Computed values

compound  space group  system  method  remark  formation energy [eV/atom]
HfWSn  I4/mmm, No. 139  -  HSE06  -  -0.07
TiAu4Al3  P4/mmm  -  HSE06  -  -0.38
Co$_2$Pt$_2$CuAl  P4mm, No. 99  -  LDA  doubtful: it includes the strain energy of another functional's geometry  -0.17
LaHf$_2$CoIr  Cmcm, No. 63  -  BEEF-vdW  -  -0.52
Rh$_2$Ni$_3$  I4/mmm, No. 139  -  WC  doubtful: it includes the strain energy of another functional's geometry  0.07
Ta$_2$V$_3$Re  R$\bar{3}$m, No. 166  -  MS-PBEl  -  -0.29
NaScS2O8  P-3m1  -  SevenNet-0 (machine-learned potential)  -  -2.03
GaAl$_4$As$_2$Bi$_3$  I$\bar{4}$m2, No. 119  -  r2SCAN  -  -0.16
SrIr$_2$As$_2$  I4/mmm, No. 139  -  OFR2  -  -0.64
Ti$_2$V$_3$C$_4$  C2/m, No. 12  -  PBEsol  -  -0.73
AuIn$_5$S$_4$Se$_4$  P$\bar{4}$2m, No. 111  -  LDA  doubtful: it includes the strain energy of another functional's geometry  -0.47
Na2Mg2SbAs  P4/nmm  2 + 2 superlattice  HSE06  -  -0.67
Zr$_6$CdGa  Pm$\bar{3}$, No. 200  -  WC  doubtful: it includes the strain energy of another functional's geometry  -0.24
ZrV$_3$CN$_3$  Amm2, No. 38  -  r2SCAN  -  -1.14
CsSr$_2$F$_5$  I4/mmm, No. 139  -  PBEsol  -  -3.49
ScAu$_4$Sn  P6/mmm, No. 191  -  r2SCAN  -  -0.38